DFT results

At the optB88-vdW//r2SCAN+rVV10 level, the reaction O-[C3H9Si]* + Ru(EtCp)(NC4H4) → O-Ru(NC4H4)* + [C3H9Si]EtCp (Ru(EtCp)(NC4H4) = (ethylcyclopentadienyl)(pyrrolyl)ruthenium) at a full inhibitor layer of (dimethylamino)trimethylsilane (bound by SiMe3(NMe2) + H* → SiC3H9* + C2H7N; 2.8 per nm²), less one molecule per cell, on amorphous SiO₂ surface with an OH density of 4.1 nm⁻² (1.45 nm² cell) (remark: not checked against measurements; one patch of a glass that a learned potential made; the slab has a lower form) shows a reaction energy (from the separated reactants to the adsorbed products) of 2.27 eV and a reaction energy (from the separated reactants to the separated products) of 3.40 eV. At the transition-state theory on r2SCAN+rVV10 level, the reaction [C3H7O]* + MoCl5 → Cl* + [C3H7O]MoCl4 at a full inhibitor layer of isopropanol (bound by iPrOH → C3H7O* + ½ H2; 5.0 per nm²) on bare TiN(100) (1.78 nm² cell, gas at 10 Pa) (remark: not checked against measurements; each molecule is taken to wait as the bound ion; from a constrained structure, not a true saddle; the adsorbed precursor is ionized, so this holds only at about one per cell; the final products' energy is unknown; with estimated vibrations) shows a log10 of the net rate per site in s⁻¹, ignoring competing reactions (250 °C) of -14.4, a log10 of the net rate per site in s⁻¹, ignoring competing reactions (400 °C) of -8.8 and a log10 of the net rate per site in s⁻¹, ignoring competing reactions (550 °C) of -5.9. According to transition-state theory on r2SCAN+rVV10, the reaction C7H5O* + H2 → benzaldehyde + H* at a full inhibitor layer of benzaldehyde (bound by benzaldehyde → C7H5O* + ½ H2; 2.5 per nm²) on bare Ru(0001) slab (1.57 nm² cell, gas at 10 Pa) (remark: this method missed its lab check on layers' densities and losses; includes a rearrangement of the surface; the loss may only thin the layer) has a log10 of the net rate per site in s⁻¹, ignoring competing reactions (150 °C) of -21.8, a log10 of the net rate per site in s⁻¹, ignoring competing reactions (250 °C) of -15.9, a log10 of the net rate per site in s⁻¹, ignoring competing reactions (350 °C) of -11.9 and a log10 of the net rate per site in s⁻¹, ignoring competing reactions (450 °C) of -9.0. According to transition-state theory on r2SCAN+rVV10, the reaction O-H* + Hf(OiPr)4 → O-Hf(OiPr)3* + iPrOH (Hf(OiPr)4 = tetraisopropoxohafnium) at a full inhibitor layer of (dimethylamino)trimethylsilane (bound by SiMe3(NMe2) + H* → SiC3H9* + C2H7N; 2.5 per nm²), less one molecule per cell, on amorphous HfO2 with 6.7 OH per nm² (1.19 nm² cell, gas at 10 Pa) (remark: not checked against measurements; one patch of a glass that a learned potential made; with estimated vibrations) has a log10 of the prefactor of the reaction from the adsorbed state in s⁻¹ (250 °C) of 9.1 and a log10 of the rate constant of the reaction from the adsorbed state in s⁻¹ (250 °C) of 9.7. At the transition-state theory on optB88-vdW//r2SCAN+rVV10 level, the reaction [C5H7O2]* + Hf(MeCp)2Me2 → Me* + [C5H7O2]Hf(MeCp)2Me* (Hf(MeCp)2Me2 = dimethylbis(methylcyclopentadienyl)hafnium) at a full inhibitor layer of acetylacetone (enol) (bound by Hacac → C5H7O2* + ½ H2; 2.7 per nm²) on bare W(110) (1.48 nm² cell, gas at 10 Pa) (remark: not checked against measurements; a higher saddle may lie on the way; an unconfirmed saddle; with estimated vibrations) shows a log10 of the rate constant of the reaction from the adsorbed state in s⁻¹ (250 °C) of -10.4. At the r2SCAN+rVV10 level, the reaction Ru(EtCp)2 → C14H17Ru* + H* (by C-H scission; Ru(EtCp)2 = bis(ethylcyclopentadienyl)ruthenium) at a full inhibitor layer of 1,2,4-triazole (bound by triazole → C2H2N3* + ½ H2; 5.4 per nm²) on bare Cu(111) (1.48 nm² cell) (remark: not checked against measurements; the inhibitors move aside, over an unknown barrier) shows a reaction energy (from the separated reactants to the adsorbed products) of 0.31 eV. According to transition-state theory on optB88-vdW//r2SCAN+rVV10, the reaction MoO2Cl2 → MoO2Cl* + Cl* (opening one of the surface's Si-Si bonds) on Si(100)-(2×1), with one H on each dimer atom (1.18 nm² cell, gas at 10 Pa) (remark: r2SCAN+rVV10 missed its lab check on sticking probabilities; a lower path may exist; a lower, reacted state exists; a spin crossing wasn't calculated; other bonds change too; the product can fall back, so it assumes a further step that takes 1 s; with estimated vibrations) has a log10 of the net rate per site in s⁻¹, ignoring competing reactions (150 °C) of -12.9, a log10 of the net rate per site in s⁻¹, ignoring competing reactions (250 °C) of -13.1, a log10 of the net rate per site in s⁻¹, ignoring competing reactions (350 °C) of -13.2 and a log10 of the net rate per site in s⁻¹, ignoring competing reactions (450 °C) of -13.2.